Calculated properties

compound & space group & case & theory & remark & incompressibility [GPa] & experiment \\
\hline
titanium vanadium molybdenum nitride TiV₂MoN₄ & No. 164 & ordered P-3m1 structure with 9% unlike-atom pairs & SevenNet-l3i5 (machine-learned potential) & - & 242 & - \\
B1 InSb & - & - & MACE-MPA-0 (machine-learned potential) & - & 46 & InSb (F-43m): bulk modulus = 46.6 GPa (293 K) \\
SnNF & F-43m & - & GGA-PBEsol & - & 158 & - \\
MoSi2-type Ti₂Zn & - & - & GGA-PBE & - & 112 & - \\
inverse spinel MgGa2O4 & Imma & - & GGA-PBE & - & 170 & MgGa2O4 (spinel, Fd-3m): bulk modulus = 192 GPa (single crystal, 298 K, calculated from measured stiffnesses) \\
Ca₂TiTeO₆ & No. 12 & - & SevenNet-l3i5 (machine-learned potential) & - & 147 & - \\
SnSiO4 & P-421m & - & r²SCAN & - & 246 & - \\
Hf₂GeO₆ & No. 164 & - & MACE-MPA-0 (machine-learned potential) & - & 232 & - \\
Al₆N₅As & No. 156 & - & SevenNet-0 (machine-learned potential) & doubtful: it relaxed to a cell whose proportions differ from the given one's by over 8% & 154 & - \\
Ag & No. 225 & - & GGA-PBEsol & doubtful & 120 & bulk modulus = 103.6 GPa \\
rhenium boride ReB₄ & No. 71 & - & MACE-MPA-0 (machine-learned potential) & - & 295 & - \\
W-Mo-Ru-Rh compound W₂Mo₂Ru₃Rh & No. 6 & - & PET-OMat-S (machine-learned potential) & - & 260 & - \\
tantalum niobium silicide Ta₃Nb₃Si₂ & No. 155 & - & MACE-MPA-0 (machine-learned potential) & - & 225 & - \\
tantalum arsenide TaAs & No. 225 & - & optB88-vdW & - & 151 & - \\
cobalt zirconium titanium oxide Co₂ZrTiO₆ & No. 146 & - & rigid-ion Morse (force field) & - & 146 & - \\
zinc blende GaAs & No. 216 & - & PET-OMAD-S (machine-learned potential) & - & 64 & bulk modulus = 75 GPa (cubic) \\